Q: What does RPBE at r2SCAN's lattice give for a carbon-for-aluminum substitution in AlN (aluminum nitride) (charge +2, Cs symmetry, local vibrational mode: the 3rd highest of 3, mostly of atoms other than the defect's C) (remark: may lie within the host's longitudinal optical band)?
A: The harmonic wavenumber is 922 cm-1.

Q: What does PBEsol give for the band of the rock of CH2 bonded to C and Si (mixed with the rock of CH2 bonded to two C; one mode per cell) at the reacting site after the step N-H* + Si(nPr)(OMe)3 → N-Si(nPr)(OMe)2* + MeOH on β-Si3N4(0001) surface terminated with 6.0 NH2 and 6.0 NH per nm² (1.5 nm² cell) (remark: such values missed their lab check in r2SCAN+rVV10; the product may have lower forms)?
A: The harmonic wavenumber is 656 cm-1.

Task: estimate the HSE06 result for In on Ge's site next to interstitial F in diamond-cubic Ge [Fd-3m] (at the measured lattice, charge 0, C1 but nearly Cs symmetry, local vibrational mode: the 2nd highest of 2) (remark: the cell may be too small).
Answer: harmonic wavenumber (64-site cell, one k-point) 310 cm-1

Q: What does r2SCAN+rVV10 give for the band of the symmetric C-H stretch of CH3 bonded to Si (3 modes per cell) at the reacting site before the step O-SiMe3* + HfCl4 → O-HfCl3* + SiMe3Cl (earlier: SiMe3(NMe2) binds at O-H and loses NMe2 as HNMe2) on (101)-oriented alpha-cristobalite SiO2 with 4.9 Q3 Si-OH surface sites per nm² (1.6 nm² cell) (remark: such values missed their lab check in r2SCAN+rVV10)?
A: The harmonic wavenumber (intensity-weighted mean) is 3008 cm-1, the anharmonic wavenumber (Morse estimate) is 2882 cm-1 and the harmonic wavenumber with D in place of H is 2162 cm-1.

Q: What does PBEsol give for the band of the Si-Cl stretch of Cl bonded to Si (2 modes per cell) at the reacting site after the step SiH2Cl2(g) → SiH2Cl* + Cl* (at two bonded surface atoms (bare Si and bare Ge)) on otherwise H-covered Si(110) (1.3 nm² cell) (remark: the product may have lower forms)?
A: The harmonic wavenumber (intensity-weighted mean) is 519 cm-1.

Task: estimate the r2SCAN+rVV10 result for the band of the antisymmetric C-H stretch of CH3 bonded to C (2 modes per cell) at the reacting site after the step O-H* + Ru(EtCp)2 → O-Ru(EtCp)* + EtCpH on hydroxylated α-Al2O3(0001) (15.3 bridging OH/nm²) (1.4 nm² cell) (remark: such values missed their lab check in r2SCAN+rVV10; the product may have lower forms).
Answer: harmonic wavenumber (intensity-weighted mean) 3084 cm-1, anharmonic wavenumber (Morse estimate) 2954 cm-1 and harmonic wavenumber with D in place of H 2283 cm-1

Task: estimate the r2SCAN result for a silicon-for-indium substitution complexed with a beryllium-for-gallium substitution in CuAu-type In0.5Ga0.5As (In and Ga in alternate (001) planes (the real alloy is mostly random), charge 0, C1 symmetry, local vibrational mode: the 5th highest of 6).
Answer: harmonic wavenumber 349 cm-1 and harmonic wavenumber (³⁰Si in place of ²⁸Si at the defect's Si) 340 cm-1

Q: What does HSE06 at r2SCAN's lattice give for a scandium-for-magnesium substitution complexed with a boron-for-magnesium substitution in MgO (magnesium oxide) (charge +2, Cs symmetry, local vibrational mode: the 2nd highest of 4) (remark: its lab check passed, but had no case like this)?
A: The harmonic wavenumber is 1179 cm-1.